Li2TiO3 (space group Immm) / PBEsol / a: 2.907 angstrom / b: 3.944 angstrom / length of lattice vector c: 8.888 angstrom / mass per unit volume: 3.577 g/cm^3 / avg. NN distance r_NN: 1.971 angstrom / minimum distance between any two atoms: 1.964 angstrom [experiment: Li2TiO3 (C2/c): density 3.42 g/cm³]
NiAl₃ (space group Cmmm), Si_Al (next to 10 Al and 2 Ni), 1 in 24 / PBEsol / a: 5.198 angstrom / b: 7.507 angstrom / length of lattice vector c: 2.830 angstrom / ⟨d_NN⟩ (dopant site, 12-fold coordination): 2.679 angstrom / relative change in mean atomic volume: -0.628 %
Ba2Zr7O16 (space group R-3), Ta substituting for Zr (6-fold site), 1 in 7 / PBEsol / a: 6.430 angstrom / length of lattice vector c: 26.96 angstrom / ⟨d_NN⟩ (dopant site, 6-fold coordination): 2.016 angstrom / relative change in mean atomic volume: -1.283 %
Cd₂SeTe (space group R3m), Sb_Se, 1 in 7 / r2SCAN / a: 4.530 angstrom / length of lattice vector c: 21.89 angstrom / ⟨d_NN⟩ (dopant site, 4-fold coordination): 2.820 angstrom / relative change in mean atomic volume: 1.291 %
TaNbC₂ (space group P-6m2) / PBEsol / a: 3.685 angstrom / length of lattice vector c: 4.390 angstrom / mass per unit volume: 9.584 g/cm^3 / avg. NN distance r_NN: 2.127 angstrom / minimum distance between any two atoms: 2.127 angstrom
TlAlF₄ (space group I4/mcm), S_F (1-fold site), 1 in 16 / PBEsol / a: 5.063 angstrom / relative change in mean atomic volume: 5.309 %
MgZnTe₂ (space group P3m1) / PBEsol / a: 4.403 angstrom / length of lattice vector c: 7.300 angstrom
MgSn₅O₆ (space group Cm) / PBE+D3(BJ) / a: 10.83 angstrom / b: 5.431 angstrom / length of lattice vector c: 7.182 angstrom / mass per unit volume: 5.713 g/cm^3 / avg. NN distance r_NN: 2.129 angstrom / β (conventional cell): 100.9 deg
Cd₂TeS (space group P-4m2) / PBEsol / a: 4.368 angstrom / length of lattice vector c: 6.130 angstrom
Ga4Te2SeS (space group P3m1), Ge substituting for Ga (site 1 of 4), 1 in 16 / PBE+D3(BJ) / a: 3.907 angstrom / length of lattice vector c: 16.01 angstrom / ⟨d_NN⟩ (dopant site, 4-fold coordination): 2.618 angstrom / relative change in mean atomic volume: 0.134 %
NbWSe₄ (space group Pmma), As_Se (next to 1 Nb and 2 W), 1 in 16 / PBE+D3(BJ) / a: 12.56 angstrom / b: 3.346 angstrom / length of lattice vector c: 5.803 angstrom / ⟨d_NN⟩ (dopant site, 3-fold coordination): 2.563 angstrom / relative change in mean atomic volume: -0.577 %
VWCN (space group R3m) / PBE / a: 3.037 angstrom / length of lattice vector c: 14.91 angstrom / mass per unit volume: 10.91 g/cm^3 / avg. NN distance r_NN: 2.072 angstrom / minimum distance between any two atoms: 1.982 angstrom